Calculations on the (100) surface of In4GaN5 (Imm2) (6.9 Å film) with SOGGA yield a VBM depth below vacuum of 5.2 eV.